First-principles data

[r2SCAN+rVV10] In7AlSb8 (space group F-43m): magnetization M = 0.00 μ_B/atom
[r²SCAN] Ni3Zr3N (space group Fd-3m): magnetization M = 0.00 μ_B/atom
[r²SCAN] BiZr5 (space group C2/m): magnetization M = 0.00 μ_B/atom
[r²SCAN] Ti53AgC27N27 (space group P1): magnetization M = 0.00 μ_B/atom
[r²SCAN] ZnCu4Ni3 (space group P4/mmm): magnetization M = 0.00 μ_B/atom
[r²SCAN] Cr4AlAgSe8 (space group F-43m): magnetization M = 0.86 μ_B/atom
[r²SCAN] LiScSe2O8 (space group I-4): magnetization M = 0.00 μ_B/atom
[r²SCAN] InPd5Y12 (space group Immm): magnetization M = 0.00 μ_B/atom
[r²SCAN] GaCo3Fe2 (space group P-3m1): magnetization M = 1.67 μ_B/atom
[r²SCAN] Be2BaSi2O7 (space group Pmn21): magnetization M = 0.00 μ_B/atom
[rev-vdW-DF2] SnH4 (space group C2/c): magnetization M = 0.00 μ_B/atom
[r²SCAN] Gd3InO6 (space group Ia-3): magnetization M = 0.00 μ_B/atom
[r²SCAN] β-tungsten monoboride: magnetization M = 0.00 μ_B/atom
[r2SCAN+rVV10] Ag16Hg8FeSn7Se8S24 (space group Cm) (remark: the magnetic order is undecided): magnetization M = 0.06 μ_B/atom
[r²SCAN] GaCo4Mn3 (space group Imm2): magnetization M = 1.25 μ_B/atom
[r²SCAN] defect chalcopyrite mercury gallium selenide: magnetization M = 0.00 μ_B/atom